Calculated properties

At the r²SCAN+D3(BJ) level, MgSn5O6 (P4mm) (+1% biaxial strain in the (001) plane) shows a mean electron effective mass of 0.37 electron masses.

According to MVS, monoclinic C14H24Sn2 (C2/m) (remark: doubtful) has a mean electron effective mass of 2.68 electron masses.

At the r2SCAN level, cubic Tl2CaPbBr6 (Fm-3m) shows a mean electron effective mass of 0.55 electron masses.

According to AM05, trigonal Ba2CN2H2 (P-3m1) has a mean electron effective mass of 0.71 electron masses.

According to r2SCAN, monoclinic Sr2BiSbO4BrCl (Pm) (external pressure of 2 GPa) has a mean electron effective mass of 0.83 electron masses.

At the r²SCAN+rVV10 level, monoclinic AgCrP2S6 (silver chromium thiophosphate) (P2/c) (under uniaxial strain of +1.2% in the [001] direction) (remark: not the ground state) shows a mean electron effective mass of 1.52 electron masses.

According to HSE06, tetragonal NaLiBeGeSe4 (I-4) (under uniaxial strain of -1% in the [001] direction) has a mean electron effective mass of 0.66 electron masses.

According to EV93, rhombohedral Cd6S5Te (R3) (under uniaxial strain of +1% in the [1-100] direction) has a mean electron effective mass of 0.17 electron masses.

According to HSE06, tetragonal ordered Mg0.5Zn0.5O (I-42d) has a mean electron effective mass of 0.32 electron masses.

In the lab, Nb2O5 (α) shows an electron mass of 4 m_e (oxygen-deficient, n-type, Seebeck effect). At the PBEsol level, N-niobium pentoxide (-3.6% equibiaxial strain in (001), other strain components zero) (remark: doubtful: the cell isn't fully relaxed) shows a mean electron effective mass of 0.76 electron masses.

At the r²SCAN+rVV10 level, triclinic C4H5N3O2 (P1) (under uniaxial strain of +1.5% in the [100] direction) (remark: doubtful) shows a mean electron effective mass of 2.44 electron masses.

At the MN12-SX level, cubic Cs3SO4H (P-43m) shows a mean electron effective mass of 0.63 electron masses.

According to PBEsol, Rb2CaBr2I2 (I4/mmm) has a mean electron effective mass of 0.32 electron masses.

At the MS2 level, tetragonal ordered Sr0.5Ba0.5HfO3 (P4/mmm) shows a mean electron effective mass of 0.47 electron masses.

At the PBEsol level, orthorhombic BaZnMnO4 (Fmm2) (remark: doubtful: it relaxed to a cell whose proportions differ from the given one's by over 8%) shows a mean electron effective mass of 0.44 electron masses.

At the HSE06+D3 level, monoclinic LiH3O2 (C2/m) (biaxially strained by +0.75% in the (001) plane) shows a mean electron effective mass of 0.55 electron masses.

According to LDA, rhombohedral MoH3F3 (R3m) (external pressure of 4 GPa) has a mean electron effective mass of 2.52 electron masses.

Experimentally, SiO2 (amorphous) has an electron mass of 0.5 m_e (film, tunnelling effective mass, thermally grown thin oxide, Fowler-Nordheim tunnelling). According to r2SCAN, moganite (silica) (+3% shear deformation between [010] and [001]) has a mean electron effective mass of 0.50 electron masses.

At the PBEsol level, tetragonal Li3SbO4 (lithium orthoantimonate) (I4/mmm) (using the Li3UO4 cell parameters) shows a mean electron effective mass of 0.49 electron masses.

At the MS-B86bl level, C8H10N2O6 (P1) (at 1.5 GPa) shows a mean electron effective mass of 4.45 electron masses.

According to WC, rhombohedral NaScPb2O6 (R3) has a mean electron effective mass of 0.41 electron masses.

At the r²SCAN+D3(BJ) level, triclinic C12H4F4Br2O2 (P-1) (remark: doubtful) shows a mean electron effective mass of 2.32 electron masses.

At the LDA level, wurtzite-derived beryllium silicon nitride (biaxially strained by -0.5% in the (010) plane) shows a mean electron effective mass of 0.47 electron masses.

According to OFR2, tetragonal Sr4MgS5 (I4/mmm) has a mean electron effective mass of 0.46 electron masses.

According to PBEsol, rhombohedral BaLi4Sb2 (R-3m) has a mean electron effective mass of 0.37 electron masses.

At the PBEsol level, scheelite-type CaMoO4 (I41/a) shows a mean electron effective mass of 2.67 electron masses.

According to HSE06, tetragonal K3AlF6 (potassium hexafluoroaluminate) (I4/mmm) has a mean electron effective mass of 0.59 electron masses.

According to HSE06+D3(BJ), triclinic C28H24N2O4S4 (P-1) has a mean electron effective mass of 2.10 electron masses.

At the r²SCAN+D3(BJ) level, monoclinic C5FeO5 (C2/c) (external pressure of 0.5 GPa) shows a mean electron effective mass of 3.71 electron masses.

According to r²SCAN+D3(BJ)+SOC, orthorhombic C5H7Br2N5 (Pnma) (using the C5H7Cl2N5 cell parameters) has a mean electron effective mass of 2.29 electron masses.

According to r²SCAN+D3(BJ), triclinic C10H14O4Pt (P-1) (external pressure of 2 GPa) (remark: doubtful: two programs disagree under rVV10) has a mean electron effective mass of 2.22 electron masses.

At the r²SCAN+D3(BJ) level, orthorhombic Cs2AuAs (Cmcm) (using the Cs2AuSb cell parameters) shows a mean electron effective mass of 0.30 electron masses.